Computed values

DFT (LDA) run on Mg₂Cd₂HgTe₅ (space group Cm), +2% biaxial (001) strain at constant perpendicular cell length finished: theoretical minimum vertical band gap = 0.761 eV
MACE-MPA-0 (machine-learned potential) run on ZrV₂S₄ (space group Cm) finished: average volume per atom = 17.4 A^3/atom
revPBE0 run on RbFeO6I (space group P312), at 5 GPa finished: net spin moment = 0.22 Bohr magnetons per atom
GLLB-SC run on Sr₂Ca₂Sb₂Se (space group I4/mmm) finished: harmonic average of the effective mass of holes over crystal directions = 0.405 mₑ
DFT (r2SCAN) run on GaB4P5 (space group R3m), -1.5% biaxial strain in the (0001) plane finished: average volume per atom = 12.8 A^3/atom
LAK run on C₁₄H₁₆N₂Se₆ (space group P1̄), pressure: 4 GPa finished: average electron effective mass = 1.42 mₑ
DFT (r2SCAN) run on Pb2ZnHgTe4 (space group P2/m), at 4.5 GPa finished: near-Fermi-level density of states (DOS, window half-width ≈ 0.2 eV) = 0.238 states/eV per atom
DFT (r2SCAN) run on RbTlLi₂Cd₂Te₄ (space group C222) (remark: doubtful) finished: harmonic average of the effective mass of holes over crystal directions = 0.579 mₑ
rVV10 run on Zr2S3Se (space group Fmm2), at 8 GPa finished: first-shell Se bond distance (max.) = 2.378 Å, relative volume variation = -7.070 %
PET-OMat-S+D3(BJ) (machine-learned potential) run on C₁₈H₁₀F₃NO₆S₄ (space group P1̄), pressure: 3 GPa (remark: without LO-TO splitting) finished: highest optical phonon frequency at Γ = 3176 1/cm
MACE-MPA-0 (machine-learned potential) run on Ta2Nb2VC5 (space group R3m), -0.75% biaxial strain in the (0001) plane finished: average volume per atom = 10.8 A^3/atom
DFT (LDA) run on FeV₂S₆ (space group C2/m), uniaxial strain ∥ [010]: +2% finished: near-Fermi-level density of states (DOS, window half-width ≈ 0.2 eV) = 0.442 states/eV per atom
DFT (r2SCAN) run on Pb₂TiBiSe₆ (space group R3̄), (0001) plane strained biaxially by -2% finished: average volume per atom = 28.1 A^3/atom
MACE-MPA-0 (machine-learned potential) run on Fe₅RuPd₄ (space group Cmmm) (remark: without LO-TO splitting) finished: highest optical phonon frequency at Γ = 201 1/cm
HSEsol run on Hg₄MgSe₄Te (space group Imm2) finished: theoretical minimum vertical band gap = 0.233 eV
HSE06+D3 run on Hf₄SnS₇Se₃ (space group P3m1), uniaxial strain ∥ [112̄0]: +1.6% finished: cell length a = 3.669 Å, unit-cell edge length c = 30.59 Å, mass density = 5.968 g/cm^3, mean distance to the closest neighbouring atom = 2.560 Å, minimum first-shell distance around Se = 2.649 Å, first-shell Se bond distance (max.) = 2.667 Å